HCOOH(ads) → COOH(ads) + H(ads) on Mo(321) at a C6H6 precoverage of 1.2 nm⁻², 1.67 nm² cell by harmonic transition-state theory on RPBE//rev-vdW-DF2 => log10 of the forward rate constant in s⁻¹ at 200 °C 9.3, log10 of the forward rate constant in s⁻¹ at 300 °C 9.9, log10 of the forward rate constant in s⁻¹ at 400 °C 10.4, lg(k_rev/s⁻¹) at 300 °C, site-normalised, unit coverages 4.8
CH3CH2CHC* dissociation to CH3CHCHC* + H* on the RuAl(110) surface exposing both Al and Ru by harmonic transition-state theory on RPBE//rev-vdW-DF2 => log10 of the forward rate constant in s⁻¹ at 200 °C 4.8, log10 of the forward rate constant in s⁻¹ at 300 °C 6.1, log10 of the forward rate constant in s⁻¹ at 400 °C 7.0, lg(k_rev/s⁻¹) at 300 °C, site-normalised, unit coverages 4.7
reaction Ru(Me-amd)2(CO)2* → Ru(CH3NC(CH3)NCH2)(Me-amd)(CO)2* + H* on Ru(0001) precovered with 5.0 O per nm², 1.59 nm² cell, Me-amd: N,N'-dimethylacetamidinate by harmonic transition-state theory on r2SCAN+rVV10//rev-vdW-DF2 (remark: the same calculation in rev-vdW-DF2 missed its lab check on clean surfaces' barriers; may be too fast, as any rise to the separated fragments isn't counted) => log10 of the forward rate constant in s⁻¹ at 200 °C 8.7, log10 of the forward rate constant in s⁻¹ at 300 °C 9.4, log10 of the forward rate constant in s⁻¹ at 400 °C 10.0
reaction Ir(acac)(CO)2* + O* → Ir(CH3C(O)CC(CH3)O)(CO)2* + OH* on Ir(111) precovered with 7.4 O per nm², 1.61 nm² cell, acac: acetylacetonate by harmonic transition-state theory on RPBE//rev-vdW-DF2 (remark: the barrier may be far too high, as the path may not begin at the reactant's lowest pose; may be too fast, as any rise to the separated fragments isn't counted) => base-10 logarithm of the per-site forward rate constant in s⁻¹ at 200 °C and unit coverages -16.7, base-10 logarithm of the per-site forward rate constant in s⁻¹ at 300 °C and unit coverages -11.8, base-10 logarithm of the per-site forward rate constant in s⁻¹ at 400 °C and unit coverages -8.3
conversion of surface-bound HCHO to surface-bound CH2 and one O adatom on Rh(111) with acac preadsorbed at an areal density of 1.9 nm⁻², 1.57 nm² cell, acac: acetylacetonate by harmonic transition-state theory on r2SCAN+rVV10//rev-vdW-DF2 (remark: the same calculation in rev-vdW-DF2 missed its lab check on clean surfaces' barriers; the slab's lower magnetic state isn't used) => log10 of the forward rate constant in s⁻¹ at 200 °C 1.2, log10 of the forward rate constant in s⁻¹ at 300 °C 3.3, log10 of the forward rate constant in s⁻¹ at 400 °C 4.8, lg(k_rev/s⁻¹) at 300 °C, site-normalised, unit coverages -0.1
reaction Mo(CH3NCH2)(N(CH3)2)3* → Mo(N(CH3)2)3* + CH3NCH2* on Mo/Si-terminated tetragonal MoSi2(110) by harmonic transition-state theory on RPBE//rev-vdW-DF2 => log10 of the forward rate constant in s⁻¹ at 200 °C 6.1, log10 of the forward rate constant in s⁻¹ at 300 °C 7.4, log10 of the forward rate constant in s⁻¹ at 400 °C 8.4, lg(k_rev/s⁻¹) at 300 °C, site-normalised, unit coverages -5.2
reaction AlH2(acac)* → AlH2* + acac* on Al-terminated NiAl(100), acac: acetylacetonate by harmonic transition-state theory on r2SCAN+rVV10//rev-vdW-DF2 (remark: the same calculation in rev-vdW-DF2 missed its lab check on barriers; a bond is so stretched that an adsorbate may be little more than its pieces) => log10 of the forward rate constant in s⁻¹ at 200 °C 2.8, log10 of the forward rate constant in s⁻¹ at 300 °C 4.7, log10 of the forward rate constant in s⁻¹ at 400 °C 6.0
the reaction CoH(PF3)4* + H* → Co(PF3)4* + H2* on Si-terminated CoSi2(111) precovered with 8.1 H per nm², 1.49 nm² cell by harmonic transition-state theory on RPBE//rev-vdW-DF2 (remark: the layer has a lower arrangement that the search missed; may be too fast, as any rise to the separated fragments isn't counted; further bonds break past the saddle) => base-10 logarithm of the per-site forward rate constant in s⁻¹ at 200 °C and unit coverages 3.1, base-10 logarithm of the per-site forward rate constant in s⁻¹ at 300 °C and unit coverages 4.9, base-10 logarithm of the per-site forward rate constant in s⁻¹ at 400 °C and unit coverages 6.3